formula	space group	functional	modulus of rigidity [GPa]	Young's modulus E [GPa]
rhombohedral GaGeSe	R-3m	r²SCAN+D4	23	57
rhombohedral ThMo6Se2S6	R-3	r2SCAN	56	141
Cu3CoRh2O6	P-3m1	r²SCAN+U	53	145
orthorhombic SiOSe	I212121	r²SCAN+rVV10	29	68
PbCoSiO4	P21	r²SCAN+U	27	69
PbIn2O4	Pnma	r²SCAN+rVV10	59	157
rhombohedral Li4RuH6	R-3c	r²SCAN+rVV10	29	69
rhombohedral Zr3O	R-3c	r2SCAN	64	166